Calculated properties

## Y2LuF3Br6 (C2/m)
r2SCAN+D3(BJ) results
mean bond length at the Y site for 2-fold coordination: 2.155 Å
mean bond length at the Lu site for 2-fold coordination: 2.118 Å